1. InGaZnO4 (amorphous, low density, 5.24 g/cm³), O atom (bonded to 2 Ga and 2 Zn; 3.28 Å from the defect) at an O vacancy (charge 0; the missing O was bonded to 1 Ga and 3 Zn; nearest metals Ga at 1.6 Å, Zn at 1.7 Å, Zn at 2.5 Å, Zn at 2.6 Å and Zn at 3.7 Å): r²SCAN (remark: such values missed their lab check; a learned potential made the glass) oxygen-17 quadrupolar coupling C_Q 3.04 MHz, quadrupolar asymmetry parameter ηQ 0.41
2. dried a-SiO2 with strained, exposed Si atoms and 1.4 free OH groups per nm², O atom (in C7H6O; bonded to C, and to Si of the surface) of reacted benzaldehyde (inserted into a surface Si-O bond), θ = 0.69 nm⁻²: r2SCAN on r2SCAN+rVV10 geometries (remark: one small patch, and a learned potential made the glass; the surface is metastable, as it has a lower form; other products may be lower) O Bader charge (ground state) -1.38 e, final-state partial charge on O from Bader analysis, including the charge of the core hole -0.78 e, adsorbate Bader electron gain in the core-hole state (overstates charge transfer) 0.24
3. H-capped silicon (100)-(2×1) surface, one H on each atom of the dimers, reaction SiHCl3 → SiHCl2* + Cl* (opening one of the surface's Si-Si bonds), cell footprint 1.18 nm², gas pressure set to 10 Pa: transition-state theory on optB88-vdW//r2SCAN+rVV10 (remark: r2SCAN+rVV10 missed its lab check on sticking probabilities; a lower path may exist; with estimated vibrations) log10(r_net / s⁻¹) per site at 150 °C, competing reactions neglected -22.9, log10(r_net / s⁻¹) per site at 250 °C, competing reactions neglected -18.4, log10(r_net / s⁻¹) per site at 350 °C, competing reactions neglected -15.4, log10(r_net / s⁻¹) per site at 450 °C, competing reactions neglected -13.1